Computed values

r2SCAN+rVV10 run on S6Ta2Zr [C2/m] finished: electronic DOS g(E_F) = 0.45 per eV per atom
r2SCAN+rVV10 run on MoU2 [P6/mmm] finished: electronic DOS g(E_F) = 1.334 per eV per atom
r2SCAN+rVV10 run on STe2Y [Cmcm] finished: electronic DOS g(E_F) = 0.151 per eV per atom
r2SCAN meta-GGA run on Sr3Ca2Pt4Zn2P6 [P-3m1] finished: electronic DOS g(E_F) = 0.329 per eV per atom
r2SCAN meta-GGA run on Co3SnGe2 [P6/mmm] finished: electronic DOS g(E_F) = 0.319 per eV per atom
r2SCAN meta-GGA run on Sc4ZrAu5 [P4/m] finished: electronic DOS g(E_F) = 0.62 per eV per atom
r2SCAN meta-GGA run on FN2Nb2O [P-1] finished: electronic DOS g(E_F) = 0.293 per eV per atom
optB86b-vdW run on Mo2S4Se2Si [P-3m1] finished: electronic DOS g(E_F) = 0.06 per eV per atom
r2SCAN meta-GGA run on Ru6ThY2 [C2/c] finished: electronic DOS g(E_F) = 0.886 per eV per atom